DFT results

F6 Ru1 Tl1 (space group R-3m)
functional: PBEsol
remark: doubtful
hole effective mass (harmonic mean over directions): 2.405 m0

ordered BiI0.5Br2.5 (space group P1)
functional: HSE06+D3(BJ)
hole effective mass (harmonic mean over directions): 1.477 m0
G_VRH: 6.84 GPa
VRH Young's modulus: 17.59 GPa
max. Γ phonon freq. (computed cell): 167.6 cm-1
enthalpy of mixing ΔH_mix from the R-3 end members BiBr3 and BiI3: 3.625 meV atom⁻¹
polycrystalline Poisson's ratio ν (Hill average): 0.285

Bi2 K2 Li1 Rb3 (space group R-3m)
functional: r2SCAN
remark: doubtful
hole effective mass (harmonic mean over directions): 1.131 m0

Mg1 O8 V2 Zn2 (space group C2/m)
functional: HISS
hole effective mass (harmonic mean over directions): 1.340 m0
G_VRH: 60.73 GPa
VRH Young's modulus: 158.6 GPa
max. Γ phonon freq. (computed cell): 936.7 cm-1
enthalpy of mixing ΔH_mix from the R-3m end members Mg3V2O8 and Zn3V2O8: -1.637 meV atom⁻¹
polycrystalline Poisson's ratio ν (Hill average): 0.306

YGaN2 (space group P3121)
functional: r2SCAN
remark: doubtful
hole effective mass (harmonic mean over directions): 1.799 m0

O2 Pd1 Rb2 (space group Cmc2_1)
functional: MS1
hole effective mass (harmonic mean over directions): 2.242 m0

NiC4N2H8O4 (space group C2/m), 2D sheet, 1L
functional: HSE06
hole effective mass (harmonic mean over directions): 0.963 m0
maximum local spin moment: 1.732 μ_B

ordered ZnS0.2Te0.8 (space group Imm2)
functional: vdW-DF2
hole effective mass (harmonic mean over directions): 0.375 m0

S1 Se2 Sr6 Te3 (space group Cm)
functional: r2SCAN
hole effective mass (harmonic mean over directions): 0.490 m0
enthalpy of mixing ΔH_mix from the P-3m1 end members Sr3SeTe2 and Sr3SeS2: 20.16 meV atom⁻¹

Au2 Cs1 Rb1 S1 Se1 (space group Pm)
functional: HSE06
remark: doubtful: two programs disagree under PBEsol
hole effective mass (harmonic mean over directions): 0.464 m0

ZrPd2O6 (space group P-31m)
functional: PBEsol
hole effective mass (harmonic mean over directions): 1.374 m0
G_VRH: 88.16 GPa
VRH Young's modulus: 232.5 GPa
elastic modulus C11: 348.2 GPa
elastic modulus C12: 175.8 GPa

Cd5 Hg1 Mg2 S8 (space group Fmm2)
functional: vdW-DF2
hole effective mass (harmonic mean over directions): 0.330 m0
enthalpy of mixing ΔH_mix from the P-4m2 end members MgCd3S4 and MgHg3S4: 0.601 meV atom⁻¹

Ag2CdI4 (space group I-42m)
functional: HLE16
hole effective mass (harmonic mean over directions): 1.349 m0

Nb1 O4 Y1 (space group I4_1/amd)
functional: TASK
hole effective mass (harmonic mean over directions): 1.635 m0

ordered GaSe0.5S0.5 (space group R3m), 2D sheet, 1L
functional: rev-vdW-DF2
hole effective mass (harmonic mean over directions): 2.990 m0

ordered Ba0.25Sr0.75O2 (space group Immm)
functional: r2SCAN+D3(BJ)
hole effective mass (harmonic mean over directions): 2.541 m0

Fr2NaAlCl6 (space group Fm-3m)
functional: HSE06
remark: doubtful
hole effective mass (harmonic mean over directions): 2.067 m0

In3 S6 Sc1 (space group P2_1/m)
functional: r2SCAN
hole effective mass (harmonic mean over directions): 1.165 m0

Cl4 Ga1 O1 Ta1 (space group C2), 2D sheet, 3L
functional: rVV10
hole effective mass (harmonic mean over directions): 0.652 m0

Br6 Ge1 Pb2 (space group P-31m)
functional: r2SCAN+rVV10
hole effective mass (harmonic mean over directions): 0.949 m0

Ir4 P4 Sc1 Ta2 Y1 (space group Pm)
functional: PBEsol
remark: doubtful
hole effective mass (harmonic mean over directions): 0.702 m0

Bi4 Cs1 K1 Mg4 Na2 (space group I4mm)
functional: PBEsol
remark: doubtful: the gap is so narrow that the bands may be inverted
hole effective mass (harmonic mean over directions): 0.414 m0

Cl2 F4 Lu1 Y1 (space group I4/mmm)
functional: r2SCAN
remark: doubtful
hole effective mass (harmonic mean over directions): 2.377 m0

Cd1 Pb2 Se1 Te2 (space group C2/m)
functional: TPSS
hole effective mass (harmonic mean over directions): 0.256 m0